When interstitial C in CuAl2 (I4/mcm) (θ phase structure, 96-site supercell) is calculated with r2SCAN (remark: not checked against measurements), the site preference energy (by which it's more stable than C off-centre on a vacant Al site, in the Al-rich limit) is 1.33 eV and the site preference energy (by which it's more stable than C off-centre on a vacant Cu site, in the Al-rich limit) is 1.42 eV.
When P on Cu's site in Cu (Fm-3m) (108-site supercell) is calculated with r2SCAN (remark: not checked against measurements), the site preference energy (by which it's more stable than interstitial P, with any replaced atom going to the bulk) is 2.35 eV.
When a single C atom in the nickel vacancy (V_Ni), shifted away from the vacancy centre, in Al1 Ni1 (Pm-3m) (CsCl-type, supercell with 108 lattice sites) is calculated with r2SCAN (remark: not checked against measurements; the lone C has another site of nearly the same energy), the site preference energy (by which it's more stable than C off-centre on a vacant Al site, with the chemical potentials of the host's elements equally far below the pure elements') is 0.35 eV and the site preference energy (by which it's more stable than interstitial C, with the chemical potentials of the host's elements equally far below the pure elements') is 0.04 eV.
We ran r2SCAN on the point defect O(i) in Al (Fm-3m) (108-atom host supercell) (remark: not checked against measurements) and found that its site preference energy (by which it's more stable than O off-centre on a vacant Al site, with any replaced atom going to the bulk) is 0.64 eV.